DFT results

At the r2SCAN level, an isolated Ta solute atom in hexagonal tungsten monocarbide shows an E_sol(Ta_W) of -0.56 eV, a ΔH_sol(Ta on W site) at saturation of 0.82 eV, a volume change per Ta atom substituting for W of 1.9 Å^3 and a Ta–vacancy binding energy for Ta on the W site of 0.34 eV.